[PBE+D3(BJ)] SnGeSe4 (space group P-3m1): V/N = 23 Å3/atom